Q: What does DFT-PBEsol give for tetragonal K1 O1 S2 V2 (space group P4/mmm) (under biaxial strain of +0.8% in the (001) plane)?
A: The DOS near E_F (about ±0.4 eV) is 0.355 states/eV per atom, the largest atomic spin magnetic moment is 1.347 Bohr magnetons, the energy relative to the unstrained structure is 1.883 meV per atom and the mean biaxial stress (tension positive) is 2.154 GPa.